Calculated properties

Compound; Symmetry; Case; Method; Result
V3TiC2P2; P3m1, No. 156; (11-20)-oriented surface, d_slab = 6.1 Å; HSEsol; N(E) within ~0.2 eV of E_F 0.351 states/eV per atom
Nb2CSe2; P-3m1, No. 164; sheet, 2 ML; GAM; N(E) within ~0.2 eV of E_F 0.204 states/eV per atom
GaPdMg; P-62m, No. 189; (10-10)-oriented surface, d_slab = 8.5 Å; HSEsol; N(E) within ~0.2 eV of E_F 0.293 states/eV per atom
SrLa4Te5; I4/mmm; (100) surface, 9.1 Å film; BEEF-vdW; N(E) within ~0.2 eV of E_F 0.999 states/eV per atom
TiAg4; I4/m; (100) surface, 16.1 Å film; vdW-DF-cx; N(E) within ~0.2 eV of E_F 0.705 states/eV per atom
Au4MnY; -; (110) film, thickness ~8 Å, Ag replacing the outermost Au atoms; HSE06; "N(E) within ~0.2 eV of E_F 0.436 states/eV per atom; max. atomic spin moment m_s 4.533 μ_B"
MoWTa2C4; P3m1, No. 156; (11-20)-oriented surface, d_slab = 5.9 Å; r2SCAN; N(E) within ~0.2 eV of E_F 0.595 states/eV per atom
Ti2TaRh3; P4/mmm; -; BEEF-vdW; N(E) within ~0.2 eV of E_F 1.036 states/eV per atom
vanadium; -; (0001) film, thickness: approx. 11 Å; BEEF-vdW; N(E) within ~0.2 eV of E_F 1.548 states/eV per atom
Hf5YN6; C2/m, No. 12; (0 1 0)-oriented surface, d_slab = 9.6 Å; HSE06; N(E) within ~0.2 eV of E_F 0.342 states/eV per atom
NbMo3; R-3m; (0001) surface, 4.6 Å film; r2SCAN; N(E) within ~0.2 eV of E_F 1.119 states/eV per atom
Pt8Ge; I4/mmm, No. 139; -; r2SCAN+SOC; N(E) within ~0.2 eV of E_F 0.962 states/eV per atom